First-principles data

CdZnGa4O8 (F-43m, No. 216), at p = 5 GPa; PBEsol; calculated smallest valence-to-conduction band gap at the same k-point 2.169 eV
Ga2AlAs3 (Imm2, No. 44); GLLB-SC; calculated smallest valence-to-conduction band gap at the same k-point 1.724 eV
Li2BiNbO6 (Amm2), -1.5% uniaxial strain along [010]; B3LYP; calculated smallest valence-to-conduction band gap at the same k-point 2.132 eV
CaBe2CS (P3m1), +3.6% biaxial strain in the (0001) plane, other dimensions held; PBE0@PBE; calculated smallest valence-to-conduction band gap at the same k-point 4.145 eV
Ga2PAs (Pm), +1.2% biaxial strain in the (010) plane; HSE06@PBE; calculated smallest valence-to-conduction band gap at the same k-point 1.845 eV; vs expt.: GaP0.5As0.5 (alloy, F-43m): smallest direct gap = 2.04 eV (polycrystal, 1e+17 carriers per cm³, 300 K, electroreflectance)
WO3 (P-42_1m, No. 113); HSE06@PBE; calculated smallest valence-to-conduction band gap at the same k-point 2.773 eV; vs expt.: WO3 (P21/c): smallest direct gap = 3.5 eV (direct optical gap, photoelectrochemical)
YLuAl2O6 (P-3m1, No. 164), +1% equibiaxial strain in (0001); LAK; calculated smallest valence-to-conduction band gap at the same k-point 4.823 eV
LaTaO4 (I-4m2, No. 119); HSE06@PBE; calculated smallest valence-to-conduction band gap at the same k-point 4.832 eV